First-principles data

1. monoclinic La2MnIrN4 (P21/c, #14): r²SCAN atomic volume 14 A^3/atom
2. tetragonal ScNi2Ge2 (I4/mmm, #139): r²SCAN atomic volume 15 A^3/atom
3. tetragonal NbCrCo2 (I4/mmm, #139): r²SCAN atomic volume 13 A^3/atom
4. orthorhombic YNi2Au3 (C2221, #20): r²SCAN atomic volume 17 A^3/atom
5. CsPbBSe3 (P63/mmc): r²SCAN+rVV10 atomic volume 31 A^3/atom
6. tetragonal Li2AuF6 (P42/mnm, #136): r²SCAN atomic volume 12 A^3/atom
7. hexagonal SiBi (P63/mmc, #194): r²SCAN atomic volume 32 A^3/atom
8. orthorhombic CrHfO5 (P21212, #18): r²SCAN+rVV10 atomic volume 12 A^3/atom
9. MoRh2Cu (P4/mmm): r²SCAN atomic volume 14 A^3/atom
10. orthorhombic SrMnO(BO3) (Pnma, #62): r²SCAN+U atomic volume 12 A^3/atom
11. rhombohedral Na6Cd2O2(O2)3 (R3m, #160): r²SCAN+rVV10 atomic volume 12 A^3/atom
12. monoclinic MoS (C2/m, #12): r²SCAN+rVV10 atomic volume 18 A^3/atom
13. orthorhombic Ca4P2Se (Pnma, #62): r²SCAN atomic volume 27 A^3/atom
14. monoclinic FeMoO4 (P2/c, #13): r²SCAN+U atomic volume 11 A^3/atom
15. tetragonal CoBTe3 (P4/nmm, #129): r²SCAN+rVV10 atomic volume 23 A^3/atom
16. monoclinic AgAu5Se3 (C2/c, #15): r²SCAN+rVV10 atomic volume 21 A^3/atom